Within r²SCAN+rVV10, MoCu2Se4 [I-42m] is found to have an energy of formation of -0.39 eV per atom. Ag2HgSiTe3S [Cm] was studied in r²SCAN+rVV10, where its energy of formation equals -0.17 eV per atom. Within r²SCAN, GaZn2Nb [P4/mmm] is found to have an energy of formation of -0.31 eV per atom. Pr5Os2Ag [I4/mcm] was studied in r²SCAN, where its energy of formation equals -0.14 eV per atom. Within GGA-PBEsol, Ti2CoO5 [Cmcm] is found to have an energy of formation of -2.50 eV per atom. Within r²SCAN+rVV10, Ca3Sb2O [Cmcm] is found to have an energy of formation of -1.76 eV per atom. Within HSE06+D3, Bi2TeS2 [R-3m] is found to have an energy of formation of -0.28 eV per atom. Ba3SrMg2Te2O12 [R3m] was studied in r²SCAN, where its energy of formation equals -2.54 eV per atom. Cs2LiNbTe4 [Fddd] was studied in r²SCAN+rVV10, where its energy of formation equals -0.99 eV per atom. Bi3Sr5O [I4/mcm] was studied in r²SCAN, where its energy of formation equals -1.55 eV per atom. Within r²SCAN, Y4N3 [R-3m] is found to have an energy of formation of -1.66 eV per atom. perovskite SrGeO3 was studied in HSE, where its energy of formation equals -2.27 eV per atom.